[DFT (r2SCAN)] CuAu-ordered CuInSe2, +2% (001) biaxial strain, out-of-plane dimension fixed: energy relative to the unstrained cell = 7.395 meV/atom, mean in-plane stress, positive in tension = 2.433 GPa
[SevenNet-l3i5 (machine-learned potential)] orthorhombic CoNi2B3 (space group Amm2, orthorhombic), +3% (001) biaxial strain, out-of-plane dimension fixed: energy relative to the unstrained cell = 22.53 meV/atom, mean in-plane stress, positive in tension = 14.08 GPa